* gaseous MnMe(CO)⁻, quartet, anion of: carbonyl(methyl)manganese: ωB97X-D3(BJ) shortest centre–ligand Mn–C bond distance 1.939 Å, max. central atom-ligand distance d(Mn-C) 2.074 Å, C-Mn-C bond angle 180 deg